First-principles data

When SnNiCuAg(010) (space group P2_1/m, No. 11) (4.3 Å film) is calculated with DFT-r2SCAN, the specific surface energy is 0.96 J/m2. We ran DFT (LDA) on Au3RbSi (space group R3m, No. 160) (remark: doubtful: it includes the strain energy of another functional's geometry) and found that its E_form is -0.22 eV atom⁻¹.